Computed values

crystal	case	theory	remark	result
cyclo[C(C)CCCHCHCH]* → CCCHCHCHCC* on Ru(10-15)	-	harmonic transition-state theory on optB88-vdW//rev-vdW-DF2	the same calculation in rev-vdW-DF2 missed its lab check on barriers	200 °C forward rate constant, log10(k/s⁻¹) 3.9; 300 °C forward rate constant, log10(k/s⁻¹) 5.6; 400 °C forward rate constant, log10(k/s⁻¹) 6.8; log10 kr (s⁻¹) for the reverse reaction at 300 °C 4.5
the reaction MoCl5* + B* → MoCl4* + BCl* on Mo(110) precovered with 23.2 B per nm²	1.12 nm² cell	harmonic transition-state theory on rev-vdW-DF2	this method missed its lab check on clean surfaces' barriers; the barrier may be too low, as DFT didn't follow the whole path; DFT didn't follow the whole path	log10 of the forward rate constant in site⁻¹ s⁻¹ at 200 °C and unit coverages 8.4; log10 of the forward rate constant in site⁻¹ s⁻¹ at 300 °C and unit coverages 9.1; log10 of the forward rate constant in site⁻¹ s⁻¹ at 400 °C and unit coverages 9.6